[DFT-r2SCAN] orthorhombic Zr2BN (001) [Cmcm], 9.5-Å-thick slab: work function = 3.2 eV
[PET-MAD-S 1.6 (machine-learned potential)] cubic hafnium disulfide (HfS2) [Fd-3m]: E_form = -1.8 eV atom⁻¹
[B3PW91] monoclinic Sn4MgTe5 [C2/m] (remark: doubtful): calculated maximum gap around the Fermi energy = 0.686 eV, calculated E_LUMO − E_HOMO = 0.686 eV
[DFT-HSE06] triclinic WNb3O6 [P1], neutral interstitial H atom (H_i), vs. pure elements, 30 atoms/cell (remark: doubtful: it includes the strain energy of another functional's geometry): ΔEf = -0.8 eV